cadmium interstitial in amorphous Al$_2$O$_3$, ensemble mean over amorphous models, lowest-energy site in each
functional: r2SCAN+rVV10 on r2SCAN geometries
remark: not checked against measurements; a learned potential made the glass
ε(0/2+) − E$_v$: 2.61 eV

Zn-for-Ga substitution in a freestanding monolayer of GaTe
functional: dielectric-dependent range-separated hybrid r2SCAN
remark: such values missed their lab check
ε(0/1+) − E$_v$: 0.35 eV
E$_c$ − ε(0/1+): 2.48 eV
vacuum-aligned ε(+1/0): -5.73 eV
ε(1-/0) − E$_v$: 1.16 eV
E$_c$ − ε(1-/0): 1.68 eV
vacuum-aligned ε(0/-1): -4.93 eV

beta-N$_4$Si$_3$, Pb$_\text{Si}$ center, μ$_{tot}$(q = -1) = 1 μB, μ$_{tot}$(q = -2) = 0 μB
functional: DD-r2SCAN
remark: one charge is never the lowest (negative U); it has rearranged away from the named sites
ε(2-/1-) − E$_v$: 3.05 eV
E$_c$ − ε(2-/1-): 3.90 eV

Na-for-In substitution in a freestanding monolayer of InSe
functional: rev-vdW-DF2
remark: the same atoms are lower as another defect; one charge is never the lowest in HSE06 (negative U); such values missed their lab check
ε(1+/2+) − E$_v$: -0.28 eV
E$_c$ − ε(1+/2+): 1.75 eV
vacuum-aligned ε(+2/+1): -6.44 eV
ε(0/1+) − E$_v$: -0.30 eV
E$_c$ − ε(0/1+): 1.76 eV
vacuum-aligned ε(+1/0): -6.46 eV

2H-Se$_2$W, Zn$_\text{W}$ center
functional: r2SCAN+rVV10 with HSE06 band edges
ε(1-/0) − E$_v$: 0.38 eV
E$_c$ − ε(1-/0): 1.12 eV
ε(2-/1-) − E$_v$: 1.11 eV
E$_c$ − ε(2-/1-): 0.39 eV

AlN, Ru$_\text{Al}$ center
functional: r2SCAN with HSE06 band edges
remark: less sure for a partly filled d or f shell; an unsure finite-size correction; the host's gap may be too narrow
ε(2+/3+) − E$_v$: 0.31 eV
E$_c$ − ε(2+/3+): 5.29 eV

C (Fd-3m), Ge on C's site next to O on C's site, in its lowest form at each charge
functional: DD-r2SCAN
ε(1-/0) − E$_v$: 3.74 eV
∂(ε(0/-1) − E$_{VBM}$)/∂P: 10 meV/GPa
pressure coefficient of the depth of the (0/-1) charge transition level below the conduction band edge: -5 meV/GPa

zinc-blende Si$_{0.5}$Ge$_{0.5}$, interstitial vanadium atom, alloy with ordered site occupancy, spin-only moment 3 μ_B at charge state +2, 4 μ_B at charge state +1
functional: DD-r2SCAN
ε(1+/2+) − E$_v$: 0.41 eV
E$_c$ − ε(1+/2+): 0.69 eV

ZrO2 (Pca21), S on O's site, on the 4a site with 3 Zr + 1 O neighbours at a mean 2.23 Å
functional: G₀W₀@r2SCAN + r2SCAN relaxation energies
remark: an unsure finite-size correction; the host's gap may be too narrow; not converged with the cell's size; not checked against measurements
ε(2+/4+) − E$_v$: 1.30 eV

one O adatom on unsupported puckered single-layer GeS
functional: rev-vdW-DF2
remark: the same atoms are lower as another defect; one charge is never the lowest in HSE06 (negative U); such values missed their lab check
ε(1-/0) − E$_v$: 1.62 eV
E$_c$ − ε(1-/0): 0.04 eV
vacuum-aligned ε(0/-1): -3.54 eV

O_ad on free-standing ML MoSi$_2$N$_4$
functional: HSE06 hybrid DFT
remark: such values missed their lab check
ε(0/1+) − E$_v$: -0.16 eV
E$_c$ − ε(0/1+): 2.45 eV
vacuum-aligned ε(+1/0): -5.96 eV
ε(1-/0) − E$_v$: 0.53 eV
E$_c$ − ε(1-/0): 1.75 eV
vacuum-aligned ε(0/-1): -5.26 eV

alpha-quartz O$_2$Si, nearest-neighbor V$_\text{O}$–V$_\text{Si}$ pair, total magnetic moment 0 μB for q = +2 and 1 μB for q = +1, metastable configuration at q = +1
functional: DD-r2SCAN
remark: one charge is never the lowest (negative U)
ε(1+/2+) − E$_v$: 5.06 eV
E$_c$ − ε(1+/2+): 5.52 eV

Se_ad on free-standing ML GaSe
functional: dielectric-dependent range-separated hybrid r2SCAN
remark: the defect holds the carrier little better than the perfect sheet does; such values missed their lab check
ε(1+/2+) − E$_v$: -0.04 eV
E$_c$ − ε(1+/2+): 3.78 eV
vacuum-aligned ε(+2/+1): -6.83 eV

m-HfO$_2$, nearest-neighbor N$_\text{O}$–Ti$_\text{Hf}$ pair, most stable geometry for each charge state
functional: HSE06 hybrid DFT
remark: its two charges lie on unlike sites or axes; not checked against measurements
ε(1-/2+) − E$_v$: 1.92 eV
∂(ε(+2/-1) − E$_{VBM}$)/∂P: -1 meV/GPa
pressure coefficient of the depth of the (+2/-1) charge transition level below the conduction band edge: 1 meV/GPa

GaP, Au$_\text{Ga}$ center, μ$_{tot}$(q = 0) = 2 μB, μ$_{tot}$(q = -1) = 1 μB
functional: HISS
remark: the spin is unsure; this method missed its lab check
ε(1-/0) − E$_v$: 0.69 eV
E$_c$ − ε(1-/0): 1.85 eV

InP, V$_\text{P}$ center, μ$_{tot}$(q = +1) = 0 μB, μ$_{tot}$(q = 0) = 1 μB
functional: DD-r2SCAN
remark: one charge is never the lowest (negative U)
ε(0/1+) − E$_v$: 1.18 eV
E$_c$ − ε(0/1+): 0.30 eV